monoclinic Ge3Si7C2 (Cm), neutral germanium vacancy defect (next to 4 Si), 36-atom supercell, referenced to the pure elements | r2SCAN | E_form: 2.31 eV
rhombohedral Al4NiPtRh2 (R-3m), neutral rhodium vacancy defect, 32-atom supercell, referenced to the pure elements | PBEsol | E_form: 1.39 eV